First-principles data

MgScAlHfO6 (R3) by EV93 => CBM effective mass 2.35 mₑ